Simulation summary

With HSE06+D3(BJ), we obtain for Ge$_3$S$_4$Se$_4$Sn (space group P1) (remark: doubtful: it includes the strain energy of another functional's geometry) a mixing enthalpy with respect to Pc GeSeS and Pc SnSeS of 1.489 meV per atom.